Crystal & Space group & System & Method & Remark & Result \\
\hline
Cu & No. 225 & cleavage fracture along a (111) sheet of H_i defects, H areal density 2.01 nm⁻², i.e. 1 per 9 in-plane primitive cells, uncharged cell, interlayer spacing 2.06 Å at the cut & RPBE on rescaled r2SCAN geometries & - & E$_{seg}$ per H atom (bulk → relaxed cleavage surface, negative values weaken cohesion) -0.64 eV; relative change in relaxed work of separation with respect to the pure crystal -8.7 % \\
gallium oxide (Ga$_2$O$_3$) & No. 12 & cleavage fracture along a (100) sheet of H_i defects, β-Ga2O3 prototype (b shortest, a longest, β = 104°), H density 11.29 per nm² = 2 per in-plane primitive cell, neutral cell, interplanar spacing at the cut 1.83 Å, symmetric O termination & r2SCAN+rVV10 on r2SCAN geometries & not checked against measurements; the guests' form in the crystal is probably only metastable & E$_{seg}$ per H atom (bulk → relaxed cleavage surface, negative values weaken cohesion) -0.92 eV; relative change in relaxed work of separation with respect to the pure crystal -92.8 %; Griffith work of fracture after relaxation (both fracture surfaces together) 0.129 J/m2 \\
Fe & No. 229 & cleavage fracture along a (100) sheet of H_i defects, H areal density 3.22 nm⁻², i.e. 1 per 4 in-plane primitive cells, uncharged cell, interlayer spacing 1.39 Å at the cut & RPBE on rescaled PBEsol geometries & - & E$_{seg}$ per H atom (bulk → relaxed cleavage surface, negative values weaken cohesion) -0.47 eV; relative change in relaxed work of separation with respect to the pure crystal -5.2 % \\
Ir & No. 225 & cleavage fracture along a (111) sheet of H_i defects, 15.63 H atoms/nm² (1 per primitive in-plane cell), charge-neutral supercell, cleaved between atomic layers 2.22 Å apart & PBEsol on rescaled r2SCAN geometries & - & E$_{seg}$ per H atom (bulk → relaxed cleavage surface, negative values weaken cohesion) -1.37 eV; relative change in relaxed work of separation with respect to the pure crystal -64.7 % \\